{"formula": "SiGe", "sg": "R-3m", "case": "(10-10) surface, 3.4 Å film, hydrogen-capped", "xc": "DFT (PBE)", "ionization potential [eV]": 5.23}
{"formula": "monoclinic HfTiS2Se2", "sg": "P2/m", "case": "freestanding sheet, number of layers: 1", "xc": "PBE+D3(BJ)", "cleavage energy [J/m²]": 0.47}
{"formula": "hexagonal FePtNi2 intermetallic", "sg": "P-6m2", "xc": "SevenNet-l3i5 (machine-learned potential)", "bulk modulus [GPa]": 161}
{"formula": "monoclinic cadmium mercury sulfide Cd4HgS5", "sg": "Cm", "case": "Cl substitutional on S (site 3 of 5), 1 out of 15", "xc": "DFT (PBE)", "lattice constant a [Å]": 7.347, "lattice constant b [Å]": 4.241, "lattice constant c [Å]": 17.51, "mean distance from the doped site to its 4 nearest neighbours [Å]": 2.928, "change in volume per atom [%]": 2.648}